DFT results

| Formula | Space group | Functional | Largest single-site spin moment (m_max) [μB] |
|---|---|---|---|
| FeMnSbO6 | P42nm | PBE+U | 4.310 |
| Cs4Cu3NiF12 | Im-3m | r²SCAN | 1.690 |